Simulation summary

[r2SCAN on r2SCAN+rVV10 geometries] monoclinic HfO2(-111) hydroxylated to 2.3 bridged and 2.3 terminal OH groups/nm², C atom (in C2H7HfNO; bonded to 3 H and N; one of 2 alike) of the adsorbed product of the step (O)2Hf(NMe2)2* + H2O → (O)2Hf(NMe2)(OH)* + HNMe2 (earlier: Hf(NMe2)4 binds at O-H and loses NMe2 as HNMe2, then the grafted group loses NMe2 as HNMe2 to another O-H), adsorbate coverage of 0.76 per nm² (remark: the product may have lower forms): Q_Bader of C (ground state) = 0.28 e, Bader charge on C in the core-hole state, including the charge of the hole = -0.80 e, increase in the adsorbate's Bader electron population with the core hole (an overestimate of the charge transfer) = 0.18, highest minus lowest initial-state C 1s core-level shift (CLS) among like atoms = 0.27 eV
[r2SCAN+rVV10] initially bare monoclinic ZrO2(-111), after replacing 0.8 O per nm² by 2 F each, 1.33 nm² cell: change in the vacuum level from the unmodified surface, with potentials aligned deep in the slab = 0.07 eV
[ωB97M-V//ωB97X-D3(BJ)] gas-phase ion-pair formation e⁻ + B(OiPr) → B⁻ + OiPr⁺ (rearranged) + e⁻ (remark: not checked against measurements): thermochemical reaction threshold ΔE(0 K) = 11.64 eV
[B2GP-PLYP-D3(BJ)//ωB97X-D3(BJ)] gas-phase dissociative ionization e⁻ + AlHMeCl → AlHCl + CH3⁺ + 2 e⁻ (remark: not checked against measurements): thermochemical reaction threshold ΔE(0 K) = 13.23 eV